{"compound": "LuMn6Sn6", "space_group": "#191", "method": "r2SCAN", "energy of formation [eV per atom]": -0.2}
{"compound": "brownmillerite Sr2In2O5", "space_group": "Ima2", "method": "PBEsol", "energy of formation [eV per atom]": -2.2}
{"compound": "Ca2HoZn3", "space_group": "#123", "method": "r2SCAN", "energy of formation [eV per atom]": -0.3}
{"compound": "Ho3GaO6", "space_group": "#36", "method": "r2SCAN", "energy of formation [eV per atom]": -3.5}
{"compound": "Sn(SCN)2", "space_group": "P-1", "method": "r²SCAN+rVV10", "energy of formation [eV per atom]": 0.1}
{"compound": "Sc2Mg3", "space_group": "#139", "method": "r²SCAN+rVV10", "energy of formation [eV per atom]": 0.0}
{"compound": "Ga2AlTe3", "space_group": "#12", "method": "r²SCAN+D4", "energy of formation [eV per atom]": -0.4}
{"compound": "Pr8Ru3Ir2", "space_group": "#12", "method": "r2SCAN", "energy of formation [eV per atom]": -0.3}
{"compound": "BiScTe2", "space_group": "#166", "method": "r²SCAN+rVV10", "energy of formation [eV per atom]": -0.8}
{"compound": "ScSe3", "space_group": "#11", "method": "optB86b-vdW", "energy of formation [eV per atom]": -1.0}
{"compound": "YSI", "space_group": "#59", "method": "rev-vdW-DF2", "energy of formation [eV per atom]": -1.9}
{"compound": "Ag3SnTe3", "space_group": "#14", "method": "r²SCAN+rVV10", "energy of formation [eV per atom]": -0.1}